tetragonal La₂YSnN [P4/mmm]; r2SCAN+rVV10; mean Bader basin volume (La): 23.9 Å³; mean Bader basin volume (Y): 18.2 Å³; mean Bader basin volume (Sn): 43.7 Å³; mean Bader basin volume (N): 15.1 Å³
tetragonal HfZrSi₂O₈ [I4̄m2]; r2SCAN shifted to the HSE06 gap; refractive index at 589 nm (across c): 1.88; refractive index at 589 nm (along c): 1.94
Sc5Mg4Al [P4/mmm]; DFT-r2SCAN (remark: metallic, and in good metals electrons carry most of the heat); bulk over shear modulus: 1.73; longitudinal sound speed: 6.20 km/s; transverse sound speed: 3.54 km/s; mean sound speed: 3.94 km/s; Debye temperature: 416 K; minimum lattice thermal conductivity: 0.93 W/(m K)
triclinic V₅O₁₂ [P1]; r2SCAN+U; energy above hull: 67 meV/atom; density: 3.98 g/cm³